Computed values

Task: estimate the HSE06 result for a Sb<sub>N</sub> center in beta-silicon nitride (charge -1, spin 1/2, on the N site with 3 Si at a mean 1.74 Å, about Cs symmetry, nucleus: Sb with 3 Si at 2.36 to 2.39 Å, part of the defect, 2.36 Å from the atom with the most spin) (remark: this charge is never the stable one; the isotropic part lacks core polarization).
Answer: ¹²¹Sb principal hyperfine coupling constant of smallest magnitude -27.0 MHz, principal component of the ¹²¹Sb hyperfine A tensor with the middle absolute value -28.1 MHz and ¹²¹Sb HFC tensor principal component (largest in magnitude) -36.8 MHz